First-principles data

DFT (PBEsol) gives ZrTi3O8 in P2/m a hole mass (harmonic mean over directions) of 2.359 m_e.
PET-OMat-S (machine-learned potential) gives VSi4C5 in R3m a lowest optical phonon at the zone centre (negative if imaginary) of 111.1 cm⁻¹.
DFT (PBEsol) predicts that LaSi2 in P4132 has a density of states within about 0.4 eV of the Fermi level of 0.688 states/eV per atom.
PET-OMat-S (machine-learned potential) predicts that SbB5N6 in Amm2 (remark: doubtful: it includes the strain energy of another functional's geometry) has a formation energy of -0.40 eV per atom.
rev-vdW-DF2 predicts that a two-dimensional structure of ordered W0.5Mo0.5Se2 has an electron affinity of 3.93 eV.
DFT (PBE) predicts that ordered In0.5Al0.5P in P3m1 (under biaxial strain of -0.5% in the (0001) plane) has a strain normal to the (0001) plane of 0.252 %.
DFT (PBEsol) gives a sheet of CdI2 an electron affinity of 3.86 eV.
DFT (PBEsol) gives Ti3Si3N8 in P-6 a calculated band gap of 1.91 eV.
HSE06@PBE gives InAlO3 in R3c (+1% (11-20) biaxial strain, out-of-plane dimension fixed) a calculated band gap of 3.94 eV.
MACE-MPA-0 (machine-learned potential) predicts that AgMgHBr2 in P2/m has a formation energy of -0.64 eV per atom.
DFT (PBEsol) gives ScVCu2 in P4/mmm a density of states within about 0.2 eV of the Fermi level of 0.998 states/eV per atom, a mean Fermi velocity of 2.492 10⁵ m/s, a spin polarisation near the Fermi level of 13.45 % and a largest spin moment on one atom of 1.206 μB.
PBE+U gives Li2CoHfF8 in I-4 a largest spin moment on one atom of 2.810 μB.
PET-OMat-S+D3(BJ) (machine-learned potential) gives AuBiCl4 in C2/m a volume of 29.2 Å³ per atom.
PET-OMAD-S (machine-learned potential) gives ordered In0.8Al0.2P0.2As0.8 in Cm (under biaxial strain of -2% in the (010) plane) an energy relative to the unstrained cell of 7.411 meV/atom and a mean in-plane stress, positive in tension of -2.242 GPa.
PBE+D3(BJ) gives PTaBr8 in P2/m a mean distance from the P site to its 6 nearest neighbours of 2.611 Å.
r2SCAN meta-GGA predicts that MgFe6O8 in Fm-3m has a largest spin moment on one atom of 3.450 μB.